Calculations on LiBa3NbO6 (R-3c, No. 167) with r2SCAN yield an energy separation ΔE to the next valence band of 0.00 eV. Calculations on C18H21N (P-1) with r2SCAN+rVV10 yield an energy separation ΔE to the next valence band of 0.11 eV. Calculations on ordered SrTe0.5S0.5 (P4/mmm, No. 123) with r2SCAN+rVV10 yield an energy separation ΔE to the next valence band of 0.00 eV. Calculations on CdI2-type zirconium diselenide with r2SCAN+rVV10 yield an energy separation ΔE to the next valence band of 0.00 eV.